DFT-r2SCAN run on intermetallic Nb3Fe8Zn [R3m] finished: plasma frequency ωp = 2.68 eV, RMS Fermi velocity = 2.11 ×10⁵ m/s, ρ0 × λ = 16.3 ×10⁻¹⁶ Ω m², ħω_p,min = 2.46 eV, plasma frequency along the direction where it is highest = 2.78 eV, resistivity–mean free path product along the best axis = 14.9 ×10⁻¹⁶ Ω m²
DFT-r2SCAN run on intermetallic Ta5MnRu6 [Immm] finished: formation energy per atom = -0.4 eV/atom
DFT-r2SCAN run on beta-salt of tartar finished: mean Bader basin volume V_Bader of K = 19.1 Å³, mean Bader basin volume V_Bader of C = 3.6 Å³, mean Bader basin volume V_Bader of O = 17.1 Å³
DFT-r2SCAN run on Li6NBr2Cl [I4/m] finished: n(N 2p) per atom summed over filled states = 5.1, barycentre of the filled part of the N 2p band referenced to the valence band edge Ev = -0.19 eV, n(Br 4p) per atom summed over filled states = 5.7, barycentre of the filled part of the Br 4p band referenced to the valence band edge Ev = -3.71 eV, n(Cl 3p) per atom summed over filled states = 5.7, barycentre of the filled part of the Cl 3p band referenced to the valence band edge Ev = -4.72 eV
r²SCAN+U run on Mg2WMoO6 (magnesium tungsten molybdenum oxide) [P21/c] finished: net magnetization = 0.4 Bohr magnetons per atom
DFT-r2SCAN run on intermetallic Li6LaPd2 [P4/mmm] finished: real part of the dielectric function at 633 nm = -7.3, dielectric loss factor ε″ at 633 nm wavelength = 6.0
r²SCAN shifted to the HSE06 gap run on RaFe2S3 (radium iron sulfide) [Amm2] finished: long-wavelength refractive index = 2.59, ion-clamped dielectric constant = 6.73, optical constant n at 589 nm = 3.41, Δn(λ → ∞) = 0.416, Δn at 589 nm = 1.239, photon energy at which the direct absorption coefficient reaches 1 μm⁻¹ = 2.16 eV
DFT-r2SCAN run on intermetallic MgPtZn2 [Pnma] finished: spectral width of the indefinite-permittivity range = 0.00 eV, average interband contribution to Im(ε) in the 800–2500 nm range = 36